Within r²SCAN+U, Li5NiCl8 (Cmmm, no. 65) is found to have a net magnetization of 0.044 T. Within r²SCAN, La6RhO12 (R-3, no. 148) is found to have a net magnetization of 0.12 T. Within r²SCAN+U, Na2BaMnF6 (R3, no. 146) is found to have a net magnetization of 0.39 T. TaMo2Te2Se4 (P3m1, no. 156) was studied in r²SCAN+rVV10, where its net magnetization equals 0.048 T and its spin polarisation P(EF) equals -22 %. CoRh2F11 (Iba2, no. 45) was studied in r²SCAN+U+rVV10, where its net magnetization equals 0.41 T and its spin polarisation P(EF) equals -100 %. Within r²SCAN, Fe5Ni6Ga (Immm, no. 71) is found to have a net magnetization of 1.56 T and a spin polarisation P(EF) of -48 %. BaCa3Zn3 (R-3m) was studied in r²SCAN, where its net magnetization equals 0.015 T and its spin polarisation P(EF) equals 9 %. Within r²SCAN, Sr6Ni2Ag (Immm) is found to have a net magnetization of 0.046 T and a spin polarisation P(EF) of 7 %.